DFT results

PBEsol predicts that Ni3Cu3Al2 in R3m has an average DOS within approximately ±0.4 eV of the Fermi level of 0.534 states/eV per atom.